First-principles data

formula, symmetry, theory, mean Bader basin volume V_Bader of Ni [Å³], mean Bader basin volume V_Bader of Ru [Å³]
Ni5Ru, Cmmm, r²SCAN, 10.7, 14.0